According to PET-OMAD-S (machine-learned potential), tetragonal Zr2PdCu in P4/mmm, tetragonal (-1% uniaxial strain along [110]) has an energy relative to the unstrained cell of 0.199 meV/atom and a uniaxial stress, positive in tension of -0.293 GPa. At the BLYP level, rhombohedral Al4AsSb3 in R3m, rhombohedral shows a mean electron effective mass of 0.07 electron masses. According to PBEsol, hexagonal gadolinia in P-3m1, trigonal has a lattice constant a of 3.705 Å, a lattice constant c of 5.834 Å, a density of 8.677 g/cm³, a mean distance to the nearest neighbour of 2.299 Å, a shortest distance from O to its first shell of neighbours of 2.229 Å and a longest distance from O to its first shell of neighbours of 2.581 Å. Measurements on Gd2O3 (phase not stated) find a density of 7.407 g/cm³ (powder, 288 K, printed as relative density). According to PBEsol, rhombohedral Ga4BP5 in R3m, rhombohedral (remark: without LO-TO splitting) has a highest zone-center phonon frequency of 717 cm⁻¹. At the r²SCAN+D3(BJ) level, trigonal HfMo3S6Te2 in P3m1, trigonal shows a volume of 20.5 Å³ per atom. At the PBEsol+D3(BJ) level, cubic Na3TeF in Pm-3m, cubic (+1% biaxial strain in the (001) plane) shows a hole mass (harmonic mean over directions) of 0.744 m_e, an energy relative to the unstrained cell of 0.699 meV/atom and a mean in-plane stress, positive in tension of 0.817 GPa. At the HSE06+D3(BJ) level, monoclinic C20H28F2O4 in P21/c, monoclinic shows a bulk modulus of 9 GPa. At the r2SCAN level, 3R-CaGe2 in R-3m shows a volume of 23.9 Å³ per atom.